MgZnO2 (Pmc21), Si on O's site, an ordered alloy, on the 2a site with 2 Mg + 2 Zn neighbours at a mean 1.98 Å
functional: DFT (r2SCAN)
nearest-neighbour distance d_NN of Si (neighbour: O), charge +2: 1.69 angstrom
silicon displacement from the lattice site in the +2 charge state: 2.17 angstrom